Computed values

Formula  System  Theory  Remark  ⁶⁷Zn NMR quadrupolar coupling parameter C_Q [MHz]  Asymmetry parameter of the nuclear quadrupole interaction
low-density amorphous InGaZnO4 (5.24 g/cm³)  Zn atom (bonded to 3 O; 2.33 Å from the defect) at interstitial H (charge -1; as a hydroxyl; nearest metals Zn at 2.3 Å, Zn at 2.6 Å, In at 2.9 Å, In at 3.0 Å and In at 3.3 Å)  r2SCAN  such values missed their lab check; a learned potential made the glass; metals trap two of the electrons, and in HSE06 such forms are almost never as stable as charge +1  54.2  0.29